Within r²SCAN + SOC, holes in GaAlAsP in R3m is found to have a Seebeck coefficient at 900 K (doping 1e+18 per cm³) of 678 μV/K, a Seebeck coefficient at 900 K (doping 1e+19 per cm³) of 480 μV/K, a Seebeck coefficient at 900 K (doping 1e+20 per cm³) of 289 μV/K and a Seebeck coefficient at 900 K (doping 1e+21 per cm³) of 128 μV/K. Holes in SrCa2As2 in P-3m1 was studied in r²SCAN + SOC, where its Seebeck coefficient at 900 K (doping 1e+18 per cm³) equals 735 μV/K, its Seebeck coefficient at 900 K (doping 1e+19 per cm³) equals 537 μV/K, its Seebeck coefficient at 900 K (doping 1e+20 per cm³) equals 344 μV/K and its Seebeck coefficient at 900 K (doping 1e+21 per cm³) equals 178 μV/K. Within HSE06 + SOC, positive charge carriers (holes) in monoclinic InMg2CuSe4 in Cm is found to have a Seebeck coefficient at 900 K (doping 1e+18 per cm³) of 647 μV/K, a Seebeck coefficient at 900 K (doping 1e+19 per cm³) of 503 μV/K, a Seebeck coefficient at 900 K (doping 1e+20 per cm³) of 308 μV/K and a Seebeck coefficient at 900 K (doping 1e+21 per cm³) of 130 μV/K. Within r²SCAN + SOC, conduction-band electrons in cubic TaTl3S4 in I-43m is found to have a Seebeck coefficient at 900 K (doping 1e+18 per cm³) of -669 μV/K, a Seebeck coefficient at 900 K (doping 1e+19 per cm³) of -472 μV/K, a Seebeck coefficient at 900 K (doping 1e+20 per cm³) of -281 μV/K and a Seebeck coefficient at 900 K (doping 1e+21 per cm³) of -132 μV/K. Within hybrid DFT (HSE06), positive charge carriers (holes) in orthorhombic SmF3 in Pnma (remark: The holes are so heavy that they may hop rather than move in bands, which the calculation assumes) is found to have a Seebeck coefficient at 900 K (doping 1e+18 per cm³) of 939 μV/K, a Seebeck coefficient at 900 K (doping 1e+19 per cm³) of 741 μV/K, a Seebeck coefficient at 900 K (doping 1e+20 per cm³) of 542 μV/K and a Seebeck coefficient at 900 K (doping 1e+21 per cm³) of 344 μV/K. Within HSE06 + SOC, positive charge carriers (holes) in orthorhombic InLaS3 in Pnma is found to have a Seebeck coefficient at 900 K (doping 1e+18 per cm³) of 737 μV/K, a Seebeck coefficient at 900 K (doping 1e+19 per cm³) of 538 μV/K, a Seebeck coefficient at 900 K (doping 1e+20 per cm³) of 340 μV/K and a Seebeck coefficient at 900 K (doping 1e+21 per cm³) of 144 μV/K. Within HSE06 + SOC, positive charge carriers (holes) in tetragonal Bi2O2Se in I4/mmm is found to have a Seebeck coefficient at 900 K (doping 1e+18 per cm³) of 195 μV/K, a Seebeck coefficient at 900 K (doping 1e+19 per cm³) of 560 μV/K, a Seebeck coefficient at 900 K (doping 1e+20 per cm³) of 379 μV/K and a Seebeck coefficient at 900 K (doping 1e+21 per cm³) of 197 μV/K. Within r²SCAN + SOC, conduction-band electrons in orthorhombic WYB4 in Pbam (remark: The undoped crystal's own electrons and holes change the coefficient by 10 μV/K or more up to 10¹⁸ per cm³ at 300 K, up to 10¹⁹ at 600 K and up to 10²⁰ at 900 K, and the second set's often at heavier doping and lower temperature too. Those values hang on the gap, and on giving electrons and holes the same relaxation time. r2SCAN usually makes a gap too narrow. HSE06 gives these bands a gap of 0.44 eV) is found to have a Seebeck coefficient at 900 K (doping 1e+18 per cm³) of -70 μV/K, a Seebeck coefficient at 900 K (doping 1e+19 per cm³) of -90 μV/K, a Seebeck coefficient at 900 K (doping 1e+20 per cm³) of -216 μV/K and a Seebeck coefficient at 900 K (doping 1e+21 per cm³) of -142 μV/K.